DFT results

Calculations on cyclo[CCHCHCHCH] adsorbed on Al/Cu-terminated η2-CuAl(001) (axes b < c < a) with rev-vdW-DF2 yield a shortest interfacial C–Al bond, adsorbate C to surface Al of 1.99 Å, a maximum C-C bond length within the adsorbate of 1.45 Å and a maximum C–H bond distance in the adsorbate of 1.10 Å.

With rev-vdW-DF2, we obtain for CH3CH2CH2 adsorbed on Al-terminated D023-ZrAl3(110) a shortest interfacial C–Al bond, adsorbate C to surface Al of 2.02 Å and a maximum C-C bond length within the adsorbate of 1.53 Å.

Calculations on CH$_{3}$CNCH$_{3}$ on Al/Cu-terminated θ-CuAl$_{2}$(101) with rev-vdW-DF2 yield a shortest interfacial C–Al bond, adsorbate C to surface Al of 2.06 Å, a shortest interfacial C–Cu bond, adsorbate C to surface Cu of 2.26 Å, a shortest interfacial N–Al bond, adsorbate N to surface Al of 1.93 Å, a C–C bond distance in the adsorbate of 1.50 Å and a maximum C–N bond distance in the adsorbate of 1.47 Å.